At the rev-vdW-DF2//r2SCAN+rVV10 level, the reaction SiCl3* → SiCl2* + Cl* (decomposition of an adsorbed fragment; the group's Cl moves to a surface Si atom that is two bonds from its site, and its Si atom bonds to a surface Si atom that is two bonds from its site) at the two atoms of one dimer (Si-SiCl3 and Si-Cl) on Si(001) 2×1 surface without co-adsorbates (in-plane supercell area 2.36 nm²) (remark: r2SCAN+rVV10 missed its lab check on barriers; a state with two lone dangling bonds may have a lower, spin-polarized form) shows an activation barrier of 0.78 eV and a reverse barrier of 1.15 eV.